Computed values

Compound, Symmetry, Case, Theory, Remark, Result
K2C2O4·H2O, C2/c, -, HSE06, -, calculated band gap 5.31 eV
tantalum aluminum carbide Ta3AlC, Cmcm, (010) surface plane, r²SCAN, -, surface energy σ 2.62 J/m2
Pd-Bi compound PdBi, P6_3/mmc, (20-21) surface plane, r2SCAN+rVV10, perhaps lowered by a distortion, surface energy σ 0.91 J/m2
As2S3, I213, (211) surface, r2SCAN+rVV10, -, surface energy σ 0.16 J/m2